In2GaAlP4 in Pmm2 / GFN1-xTB (tight binding) / cell volume per atom 23.8 Å^3/atom
TaNbO4F2 in P4/mmm, 1 + 1 superlattice / DFT (PBEsol) / cell volume per atom 15.1 Å^3/atom
AlGaP2O8 in C2, 1 + 1 superlattice / DFT (PBE) / cell volume per atom 14.0 Å^3/atom
Sn2Ge2SSe2Te in Pm, 2 + 2 superlattice / rev-vdW-DF2 / cell volume per atom 26.4 Å^3/atom